Simulation summary

| Formula | Case | Method | Remark | Log10 of the rate constant of crossing the barrier in s⁻¹ (from the adsorbed state, 25 °C) | Log10 of the rate constant of crossing the barrier in s⁻¹ (from the adsorbed state, 250 °C) | Log10 of the rate constant of crossing the barrier in s⁻¹ (from the adsorbed state, 600 °C) |
|---|---|---|---|---|---|---|
| dimer-reconstructed Si(100)-(2×1) surface with each dimer atom capped by one H | etch step (*Ge)(*Si)(*SiH)SiF + HF(g) + H2O(g) → (*Ge)(*Si)SiF2 + *SiH2 + H2O(g) (HF breaking the Si-Si dimer bond, with H2O as the proton's relay; Ge in place of one of the site's Si neighbours), surface unit cell of 1.18 nm² | transition-state theory on r2SCAN+rVV10 | this method missed its lab check on barriers | -4.7 | 2.0 | 5.6 |